Simulation summary

ScIBr [P21/m]; r2SCAN+D3(BJ); mean spacing of neighbouring layers 6.894 Å